Calculations on Al at the Σ11 (113)[1-10] symmetric tilt grain boundary in bcc Mo (substituting for Mo, 3.04 solute atoms per nm²) with r2SCAN + Landauer transport (remark: this method missed its lab check on pure metals' clean boundaries; may not be converged) yield an impurity-induced excess boundary resistance (resistance × area) of 0.237 fΩ m², a resistance-area product of 1.09 fΩ m², an average reflection probability R of 57.2 % and a ballistic Landauer conductance per unit area of 0.5226 ×10¹⁵ S/m². With r2SCAN + Landauer transport, we obtain for the fcc Cu Σ7(321)[1̄11] symmetric tilt GB with Cl solute (occupying Cu lattice sites, 1.05 solutes per nm²) (remark: this method missed its lab check on pure metals' clean boundaries; may not be converged) an impurity-induced excess boundary resistance (resistance × area) of 0.149 fΩ m², a resistance-area product of 0.305 fΩ m², an average reflection probability R of 25.9 % and a ballistic Landauer conductance per unit area of 0.8483 ×10¹⁵ S/m². Calculations on Cu at the Σ11 (113)[1-10] symmetric tilt grain boundary in fcc Rh (substituting for Rh, 1.19 solute atoms per nm²) with LAK + Landauer transport (remark: the same calculation in r2SCAN missed its lab check on pure metals' clean boundaries; may not be converged) yield an impurity-induced excess boundary resistance (resistance × area) of 0.036 fΩ m², a resistance-area product of 0.222 fΩ m², an average reflection probability R of 34.6 % and a ballistic Landauer conductance per unit area of 1.556 ×10¹⁵ S/m². With r2SCAN + Landauer transport, we obtain for Ta at the Σ7 [0001] symmetric tilt grain boundary with (213̄0) boundary plane in hcp Ru (occupying Ru lattice sites, 1.64 solutes per nm²) (remark: this method missed its lab check on pure metals' clean boundaries; may not be converged) an impurity-induced excess boundary resistance (resistance × area) of 0.064 fΩ m², a resistance-area product of 0.639 fΩ m², an average reflection probability R of 48.4 % and a ballistic Landauer conductance per unit area of 0.7569 ×10¹⁵ S/m². Calculations on Co at the Σ3 (111)[11̄0] STGB in bcc W (interstitially segregated, 1.44 solute atoms per square nanometre) with r2SCAN + Landauer transport (remark: this method missed its lab check on pure metals' clean boundaries; may not be converged) yield an impurity-induced excess boundary resistance (resistance × area) of -0.28 fΩ m², a resistance-area product of 1.19 fΩ m², an average reflection probability R of 50.2 % and a ballistic Landauer conductance per unit area of 0.4207 ×10¹⁵ S/m². Calculations on sulfur replacing nickel at a Σ5 (310)[001] symmetrical tilt boundary in CsCl-structured NiAl (areal solute density 3.86 atoms/nm²) with LAK + Landauer transport (remark: the same calculation in r2SCAN missed its lab check on pure metals' clean boundaries; may not be converged) yield an impurity-induced excess boundary resistance (resistance × area) of 0.778 fΩ m², a resistance-area product of 1.37 fΩ m², an average reflection probability R of 57.8 % and a ballistic Landauer conductance per unit area of 0.4210 ×10¹⁵ S/m². With LDA + Landauer transport, we obtain for Mn substituting for Ni at the (110) twin boundary in MnP-type NiSi (2.94 solute atoms per nm²) (remark: the same calculation in r2SCAN missed its lab check on pure metals' clean boundaries; the functionals differ widely on the added resistance; what a magnetic solute adds depends strongly on the functional; the functionals differ on the solute's moment; may not be converged) an impurity-induced excess boundary resistance (resistance × area) of 0.6 fΩ m², a resistance-area product of 1.74 fΩ m², an average reflection probability R of 51.8 % and a ballistic Landauer conductance per unit area of 0.2982 ×10¹⁵ S/m². Calculations on Ti substituting for Cu at the (211) twin boundary in θ-CuAl2 (areal solute density 2.71 atoms/nm²) with LAK + Landauer transport (remark: the same calculation in r2SCAN missed its lab check on pure metals' clean boundaries; may include another fault beside the boundary; a lower, rearranged form isn't counted; the solute changed the boundary's structure; may not be converged) yield an impurity-induced excess boundary resistance (resistance × area) of 0.209 fΩ m², a resistance-area product of 1.16 fΩ m², an average reflection probability R of 51.9 % and a ballistic Landauer conductance per unit area of 0.4487 ×10¹⁵ S/m². With LAK + Landauer transport, we obtain for interstitial H at the Σ3 (112)[1-10] symmetric tilt grain boundary in fluorite CoSi2 (2.89 solute atoms per nm²) (remark: the same calculation in r2SCAN missed its lab check on pure metals' clean boundaries; the solute changed the boundary's structure; may not be converged) an impurity-induced excess boundary resistance (resistance × area) of -0.68 fΩ m², a resistance-area product of 1.12 fΩ m², an average reflection probability R of 47.5 % and a ballistic Landauer conductance per unit area of 0.4234 ×10¹⁵ S/m². Calculations on interstitial N at the Σ5 (210)[001] symmetric tilt grain boundary in CsCl-type RuAl (0.84 solute atoms per nm²) with r2SCAN + Landauer transport (remark: this method missed its lab check on pure metals' clean boundaries; may not be converged) yield an impurity-induced excess boundary resistance (resistance × area) of 0.24 fΩ m², a resistance-area product of 2.05 fΩ m², an average reflection probability R of 73.2 % and a ballistic Landauer conductance per unit area of 0.3576 ×10¹⁵ S/m². Calculations on interstitial H at the Σ11 (113)[1-10] symmetric tilt grain boundary in L12 Al3Sc (areal solute density 1.81 atoms/nm²) with r2SCAN + Landauer transport (remark: this method missed its lab check on pure metals' clean boundaries; may not be converged) yield an impurity-induced excess boundary resistance (resistance × area) of -0.41 fΩ m², a resistance-area product of 1.32 fΩ m², an average reflection probability R of 43.1 % and a ballistic Landauer conductance per unit area of 0.3256 ×10¹⁵ S/m². With PBEsol + Landauer transport, we obtain for Si substituting for Ti at the asymmetric 82° grain boundary (-1 3 -2)/(-1 0 1) in C54 TiSi2 (lowest arrangement found, 9.93 antisite atoms per nm², with a the shortest axis and c the longest) (remark: the same calculation in r2SCAN missed its lab check on pure metals' clean boundaries; includes any change in the boundary's own structure; a lower structure may exist) an impurity-induced excess boundary resistance (resistance × area) of 1.29 fΩ m².